{"compound": "W(CO)6 adsorbate on the clean (111) surface of platinum", "system": "molecular adsorbate, areal density 0.94 nm⁻²", "method": "rev-vdW-DF2", "remark": "at best metastable, as a reacted form is lower in r2SCAN+rVV10", "shortest bond from adsorbate C to surface Pt [Å]": 1.97}